Compound; Case; Method; Remark; Result
the reaction CH2CCH* → CH2C* + CH* on N/Ti-terminated TiN(100); -; harmonic transition-state theory on rev-vdW-DF2; this method missed its lab check on barriers; "log10 k_fwd (s⁻¹) at 200 °C -8.4; log10 k_fwd (s⁻¹) at 300 °C -5.0; log10 k_fwd (s⁻¹) at 400 °C -2.5; log₁₀(k_−1/s⁻¹), reverse step, per site with θ = 1 for each reacting adsorbate, T = 300 °C 9.6"
clean Ru(0001); "reaction [C4H9S]* + Ru(C6H6)(chd) → [C4H9S]Ru(C6H6)* + chd (Ru(C6H6)(chd) = (benzene)(1,3-cyclohexadiene)ruthenium) at a full inhibitor layer of butanethiol (bound by BuSH → C4H9S* + ½ H2; 5.7 per nm²), less one molecule per cell,, 1.57 nm² periodic slab model"; optB88-vdW//r²SCAN+rVV10; "not checked against measurements; from a constrained structure, not a true saddle"; "apparent activation energy relative to the separated reactants 3.13 eV; Ea from the adsorbed state 3.98 eV"
R-stacked bilayer MoSe2 halfway between the AbA BcB and AbA CaC stackings; site letters run upward through the stack, cations lowercase and anions uppercase; rev-vdW-DF2 in Quantum ESPRESSO on VASP's geometries; "not checked against measurements; sensitive to the choice of valence shells"; relative stacking energy (AbA BcB set to zero) 14.57 meV per unit cell
gaseous OsO3(OH)2; -; ωB97X-D3(BJ); -; permanent electric dipole moment (μ) 2.06 D